[LAK on r²SCAN geometries] amorphous phase of InGaZnO4 (270 K/ps quench), O atom (bonded to 1 In and 2 Ga; 3.34 Å from the defect) at an O vacancy holding one H (charge +1; as H on metal; the missing O was bonded to 2 In and 2 Ga; nearest metals Ga at 1.8 Å, In at 2.1 Å, Ga at 2.3 Å, In at 2.5 Å and In at 3.6 Å) (remark: such values missed their lab check; a learned potential made the glass): quadrupole coupling C_Q of ¹⁷O = 5.40 MHz